First-principles data

We ran r2SCAN+rVV10 on P4/mmm FePd(101) on Fm-3m Mg2Ge(111) and found that its shortest film–substrate distance is 2.58 Å and its interface dipole Δ is 2.02 eV.
We ran r2SCAN+U on the NiTeO4(010) surface [P2_1/c] and found that its surface energy σ is 1.16 J/m2.
When a film of SrNb6O16(010) on Bi2Se3O10(100) is calculated with r2SCAN+rVV10, the work of interfacial separation is 0.867 J/m2, the shortest film–substrate distance is 1.66 Å and the interface dipole Δ is -0.604 eV.
We ran r2SCAN+rVV10 on a film of Ta(110) on InAs(110) (remark: this method failed a lab check: work of separation) and found that its work of interfacial separation is 2.57 J/m2.
When a-HfSiO4 covered by Pt3Mg is calculated with r2SCAN with HSE06 band edges (remark: a learned potential made the glass; doubtful), the hole injection barrier is 4.34 eV.
We ran r2SCAN+rVV10 on a film of Al(111) on Sb2TeSe2(0001) (remark: this method failed a lab check: work of separation) and found that its work of interfacial separation is 0.481 J/m2.
We ran r2SCAN+rVV10 on F-43m NiMnSb(110) on Pm-3m FeCo(110) and found that its work of interfacial separation is 3.53 J/m2, its shortest film–substrate distance is 2.47 Å and its interfacial contact potential is -0.475 eV.
We ran r2SCAN+rVV10 on P63/mmc CuAlO2(10-10) on Pm-3m BaSnO3(100) and found that its work of interfacial separation is 1.18 J/m2, its shortest film–substrate distance is 1.99 Å and its interface dipole Δ is 1.20 eV.
We ran r2SCAN+rVV10 on a film of InF3(0001) on SiO2(101) (I-42d) and found that its shortest film–substrate distance is 1.58 Å.
We ran r2SCAN+rVV10 with HSE06 band edges on a TeO2/MoSeS van der Waals heterostructure and found that its electron barrier from MoSeS into TeO2 is 1.38 eV.
When I4/mcm Zr2Ni(101) on Fm-3m TiC(100) is calculated with r2SCAN+rVV10, the work of interfacial separation is 2.95 J/m2, the shortest film–substrate distance is 1.85 Å and the interfacial contact potential is -1.07 eV.
We ran r2SCAN+rVV10 with HSE06 band edges on a Ti5Si4(001) contact to cubic GeTe(100) (remark: this method failed a lab check: a barrier's change between two metals on one substrate) and found that its electron injection barrier is 0.307 eV and its hole injection barrier is -0.0257 eV.
When a film of Pt(111) on Tl(0001), fit 4 is calculated with r2SCAN+rVV10, the work of interfacial separation is 2.63 J/m2, the shortest film–substrate distance is 2.67 Å and the interfacial contact potential is 2.20 eV.
When a film of Cu(100) on tetragonal HfO2(001), fit 4 is calculated with r2SCAN+rVV10, the shortest film–substrate distance is 1.99 Å and the interface dipole Δ is 0.202 eV.
When a film of CoSi2(111) on Bi(0001) is calculated with r2SCAN+rVV10, the work of interfacial separation is 0.806 J/m2, the shortest film–substrate distance is 2.74 Å and the interfacial contact potential is 1.08 eV.
When a film of SrS(100) on InAs(100) is calculated with r2SCAN+rVV10, the work of interfacial separation is 0.712 J/m2, the shortest film–substrate distance is 2.70 Å and the interface dipole Δ is -1.43 eV.